Q: What does r2SCAN give for Ag3Li (I4/mmm, no. 139)?
A: The Drude plasma frequency calculated with r2SCAN is 7.78 eV, the r2SCAN resistivity of a square wire of width 8 nm at 300 K is 13.7 uOhm cm, the phonon-limited resistivity at 77 K from the Ziman formula (r2SCAN) is 0.65 uOhm cm, the Drude momentum relaxation time at T = 300 K calculated with r²SCAN is 21.3 fs, the r2SCAN phonon-limited TCR at 300 K is 0.363 % per K and the resistivity ratio of the least conductive to the most conductive direction at the r2SCAN level is 1.09.

Q: What does r2SCAN give for Hf3N8Sc5 (R-3m, no. 166)?
A: The Drude plasma frequency calculated with r2SCAN is 6.05 eV, the r2SCAN resistivity of a square wire of width 8 nm at 300 K is 26.8 uOhm cm, the phonon-limited resistivity at 77 K from the Ziman formula (r2SCAN) is 0.54 uOhm cm, the Drude momentum relaxation time at T = 300 K calculated with r²SCAN is 13.2 fs, the r2SCAN phonon-limited TCR at 300 K is 0.502 % per K and the resistivity ratio of the least conductive to the most conductive direction at the r2SCAN level is 1.01.

Q: What does the bands' velocities (r2SCAN, with PBEsol's spin-orbit correction) give for Ac3NaSe4 (Cmmm, no. 65) (spin-orbit: if heavy)?
A: The Drude plasma frequency calculated with r2SCAN is 3.33 eV.

Q: What does r2SCAN give for BaMg2Ge2 (I4/mmm)?
A: The Drude plasma frequency calculated with r2SCAN is 1.93 eV, the r2SCAN resistivity of a square wire of width 8 nm at 300 K is 122.6 uOhm cm, the phonon-limited resistivity at 77 K from the Ziman formula (r2SCAN) is 11.80 uOhm cm, the Drude momentum relaxation time at T = 300 K calculated with r²SCAN is 20.3 fs, the r2SCAN phonon-limited TCR at 300 K is 0.354 % per K and the resistivity anisotropy ρ_max/ρ_min is 1.11.